{"compound": "the coincidence interface of Rh(111) with β-Si3N4(0001)", "system": "matched at 25:3 surface cells, rotated by 30°, Si3N4 strained by 2% and 2%", "method": "PBEsol", "remark": "not checked against measurements; an idealized interface", "work of separation on the Rh side of the interface, with the Rh interfacial layer left behind [J/m²]": 4.29}
{"compound": "coincidence interface of Rh(111) with bcc Ta(110)", "system": "matched at 6:5 surface cells, rotated by 19.5°, Ta strained by -0.4% and -2.4%", "method": "r²SCAN", "remark": "not checked against measurements; an idealized interface", "work of separation on the Rh side of the interface, with the Rh interfacial layer left behind [J/m²]": 3.47}